Compound, Space group, System, Functional, Remark, Result
Hf2O6PbSr, Pmm2, biaxially strained by +3% in the (001) plane, DFT (PBE), doubtful, strain-induced change in total energy 22.21 meV/atom
Ni4Ti3, R-3, strained +2.25% in shear between [11-20] and [1-100], MEAM (force field), -, strain-induced change in total energy 1.016 meV/atom; shear stress τ 1.162 GPa
HfNb2O8Zr, P2/m, "under uniaxial strain of +1.6% in the [001] direction, other dimensions fixed", DFT (PBE), -, strain-induced change in total energy 2.540 meV/atom; uniaxial stress (tension positive) 5.327 GPa
Al2B3N4P, Imm2, +3.38% shear strain between [001] and [100], MACE-MPA-0+D3(BJ) (machine-learned potential), -, strain-induced change in total energy 4.614 meV/atom; shear stress τ 4.995 GPa